Calculated properties

Within r2SCAN, a neutral Zn(Zr) center (site 2 of 3) in YZr₅Zn₆ (Immm, orthorhombic) (24-atom supercell, elemental reference states) is found to have an E_f of 0.96 eV.
A neutral V(Ba) center (site 2 of 3) in Ba₄Bi₂O (P2₁/m, monoclinic) (28-atom supercell, elemental reference states) was studied in PBEsol+D3 (remark: doubtful: it includes the strain energy of another functional's geometry), where its E_f equals 3.94 eV.
A neutral Siᵢ center in Ca₂Pd₄Ge₃Si (P4̄m2, tetragonal) (30-atom supercell, elemental reference states) was studied in r2SCAN (remark: doubtful), where its E_f equals 1.62 eV.
Within vdW-DF-cx, a neutral Y(Rh) center in Y₂RhSi₂ (C2/m, monoclinic) (30-atom supercell, elemental reference states) (remark: doubtful: it includes the strain energy of another functional's geometry) is found to have an E_f of 2.57 eV.
A neutral Mgᵢ center in Mg₆NiO₈ (Fm3̄m, cubic) (30-atom supercell, elemental reference states) was studied in r2SCAN+rVV10, where its E_f equals -4.67 eV.
A neutral La-on-Sn antisite in La5AgSn2 (I4/mmm) (32-atom cell, from the pure elements) was studied in HSE06 (remark: doubtful: it includes the strain energy of another functional's geometry), where its E_f equals 2.71 eV.
Within vdW-DF-cx, a neutral V(Hf) center (site 3 of 4) in Hf₄SnSe₉Te (Cm, monoclinic) (30-atom supercell, elemental reference states) (remark: doubtful: it includes the strain energy of another functional's geometry) is found to have an E_f of 5.92 eV.
Within PET-MAD-S 1.6 (machine-learned potential), a neutral V(Te) center in Cu₂GeSeTe₂ (Cmc2₁, orthorhombic) (36-atom supercell, elemental reference states) is found to have an E_f of 1.41 eV.
Within HSE06, a neutral Bᵢ center in Ti₅Se₈ (C2/m, monoclinic) (26-atom host supercell, Se-rich regime) (remark: doubtful: it includes the strain energy of another functional's geometry) is found to have an E_f of 2.39 eV.
Within HSE06, a neutral Ni(Si) center in SrNi₃Si₂ (P6₃/mmc, hexagonal) (36-atom supercell, elemental reference states) (remark: doubtful: it includes the strain energy of another functional's geometry) is found to have an E_f of 2.35 eV.
Within MACE-MPA-0 (machine-learned potential), a neutral V(B) center in Nb₃Ru₅B₂ (P4/mbm, tetragonal) (40-atom supercell, elemental reference states) is found to have an E_f of 1.79 eV.
Within PET-OMAD-S (machine-learned potential), a neutral Sᵢ center in Cu₂CdGeS₂Te₂ (Fmm2, orthorhombic) (32-atom supercell, elemental reference states) is found to have an E_f of 1.06 eV.
Within PBEsol, a neutral Ca-on-Li antisite in LiCaAs (P4/nmm) (24-atom cell, from the pure elements) is found to have an E_f of 1.40 eV.
A neutral Nb(Ta) center (next to 12 Co, 3 Ta and 1 W) in Ta₂NbWCo₈ (P3m1, trigonal) (36-atom supercell, elemental reference states) was studied in HSE06 (remark: doubtful: it includes the strain energy of another functional's geometry), where its E_f equals -0.11 eV.
Within PET-OMat-S (machine-learned potential), a neutral Mg(Ni) center in Mg₂Rh₅NiB₂ (P4/mbm, tetragonal) (40-atom supercell, elemental reference states) is found to have an E_f of -1.13 eV.
A neutral Co(Ni) center in NiCo₂Te₄ (I4₁/amd, tetragonal) (28-atom supercell, elemental reference states) was studied in rMS-RPBEl (remark: doubtful: it includes the strain energy of another functional's geometry), where its E_f equals 0.76 eV.